We ran r2SCAN ΔSCF on r2SCAN+rVV10 geometries on a surface Ti atom (bonded to 5 O, and to Cl of the adsorbate; 1.3 Å below the adsorbate-free surface's top heavy atom; one of 2 alike) beside the adsorbed product of the step Si2Cl6 → SiCl3* + SiCl3* (SiCl3 = trichlorosilyl) on TiO2(110) (rutile, clean surface) (coverage 0.87 per nm²) (remark: its lab check passed, but had no case like this; the product may have lower forms; less sure for a transition metal in a compound) and found that its initial-state part of the Ti 2p3/2 shift (relative to the substrate's own line) is 0.10 eV.

We ran r2SCAN ΔSCF on r2SCAN+rVV10 geometries on a Ti atom (bonded to 4 O, and to O of the surface) of intact adsorbed Ti(OMe)4 on hydroxylated alpha-phase Al2O3 (0001) with 15.3 × 10¹⁴ bridging OH groups per cm² (coverage 0.73 per nm²) (remark: not checked against measurements; less sure for a transition metal in a compound) and found that its initial-state part of the Ti 2p3/2 shift (relative to Ti bonded to 4 O in gaseous Ti(OMe)4) is 0.55 eV.